Task: estimate the GW (G0W0@r²SCAN) result for Li5ReN4 (space group Pmmn, #59).
Answer: calculated maximum gap around the Fermi energy 4.667 eV and calculated gap between the highest occupied and lowest unoccupied levels 4.667 eV

Task: estimate the HSE12 result for a calcium-for-magnesium substitution in MgAuCuO4 (space group Imma, #74) (1-in-4 replacement) (remark: doubtful).
Answer: calculated maximum gap around the Fermi energy 2.036 eV